Compound, Symmetry, Method, Result
cubic BiCl₆Cs, Fm3̄m, r²SCAN+rVV10, cell volume per atom 50.9 A^3/atom
tetragonal B₂Ru₂Sr, I4/mmm, DFT-PBE, ρ_calc 6.09 g/cc; energy relative to competing phases -8 meV atom⁻¹; E_coh per atom 5.85 eV per atom; N(E_F) 0.47 per eV per atom